Calculated properties

Within rev-vdW-DF2, CH3CH* → CH2CH* + H* on Ru(10-11) is found to have a C-H separation at the saddle point for the dissociating bond of 1.51 angstrom, an imaginary frequency of the transition state (magnitude, rigid slab) of 861 cm-1, a total net Bader charge of the adsorbed species in the TS geometry of -0.42 e and a zero-point energy correction to the forward activation energy of -0.11 eV.